Calculated properties

## BaRuV2O8 in P-3m1
PBEsol results
bulk modulus: 75 GPa

## CsCl-type PdIn
HSE06 results
bulk modulus: 130 GPa

## rhombohedral FrNa2Cu3P2 in R-3m, #166
PET-MAD-S 1.6 (machine-learned potential) results
bulk modulus: 31 GPa

## monoclinic HfZr2Se3Te3 in Cm, #8
rVV10 results
bulk modulus: 29 GPa

## Li3Ba3SbBi2 in P-62m
MACE-MPA-0 (machine-learned potential) results
bulk modulus: 25 GPa

## tetragonal YTi2Rh3 in P4/mmm, #123
MACE-MPA-0 (machine-learned potential) results
bulk modulus: 138 GPa

## monoclinic Ni7PdAu6Al2 in C2, #5
PET-OMat-S (machine-learned potential) results
bulk modulus: 161 GPa

## Ti4Au4AlTl3 in P-43m
r²SCAN results
bulk modulus: 116 GPa

## Fe3Pt2Pd2Ni3 in P4mm
PBEsol results
bulk modulus: 223 GPa

## monoclinic ordered YTa0.5Nb0.5N2O in Pm, #6
MACE-MPA-0 (machine-learned potential) results
bulk modulus: 116 GPa

## Ba7SrPd2Au6 in Fmm2
MACE-MPA-0 (machine-learned potential) results
bulk modulus: 30 GPa

## rhombohedral Cd6SO5 in R3, #146
MACE-MPA-0 (machine-learned potential) results
bulk modulus: 80 GPa

## AlIn3Br12 in C2
PET-OMat-S+D3(BJ) (machine-learned potential) results
bulk modulus: 15 GPa

## orthorhombic Al3PAsSb in C2221, #20
PBEsol results
bulk modulus: 69 GPa

## perovskite YGaO3 in Pnma, #62
MACE-MPA-0+D3(BJ) (machine-learned potential) results
bulk modulus: 188 GPa

## tetragonal NaAlI4 in I-4, #82
PET-OMAD-S (machine-learned potential) results
remark: doubtful: it relaxed to a cell whose proportions differ from the given one's by over 8%
bulk modulus: 4 GPa

## tetragonal ordered LaRuSn0.5Si0.5 in P4mm, #99
MACE-MPA-0 (machine-learned potential) results
bulk modulus: 59 GPa

## trigonal RhPt4Cu7 in P-3m1, #164
HSE06 results
bulk modulus: 190 GPa

## ZrTa3W8 in P3m1
r²SCAN results
bulk modulus: 255 GPa

## monoclinic Y8Zn2In in C2/m, #12
PBEsol results
bulk modulus: 51 GPa

## tetragonal HgP2 in P43212, #96
PBEsol results
bulk modulus: 67 GPa

## trigonal CsTlTe in P3m1, #156
LDA results
bulk modulus: 20 GPa

## VPd2Au2 in I4/mmm
PET-OMat-S (machine-learned potential) results
bulk modulus: 147 GPa

## monoclinic Rb2CaZn2Se4 in C2/m, #12
HSE06 results
bulk modulus: 26 GPa